{"formula": "Ca3In2N4", "sg": "No. 58", "xc": "G0W0 from r²SCAN (with r²SCAN's spin-orbit coupling added)", "calculated direct QP gap (G₀W₀+SOC) [eV]": 1.73, "lowest direct bandgap relative to the fundamental bandgap (one-shot GW with spin-orbit interaction) [eV]": 0.00}
{"formula": "Sr(IO3)2", "sg": "P21", "xc": "G0W0 from r²SCAN (with r²SCAN's spin-orbit coupling added)", "calculated direct QP gap (G₀W₀+SOC) [eV]": 6.05, "lowest direct bandgap relative to the fundamental bandgap (one-shot GW with spin-orbit interaction) [eV]": 0.28}
{"formula": "CsCl-type potassium iodide", "xc": "G0W0 from r²SCAN (with r²SCAN's spin-orbit coupling added)", "calculated direct QP gap (G₀W₀+SOC) [eV]": 5.85, "lowest direct bandgap relative to the fundamental bandgap (one-shot GW with spin-orbit interaction) [eV]": 0.16}
{"formula": "delafossite silver aluminium oxide", "sg": "No. 166", "xc": "G0W0 from r²SCAN (with r²SCAN's spin-orbit coupling added)", "calculated direct QP gap (G₀W₀+SOC) [eV]": 4.14, "lowest direct bandgap relative to the fundamental bandgap (one-shot GW with spin-orbit interaction) [eV]": 1.18}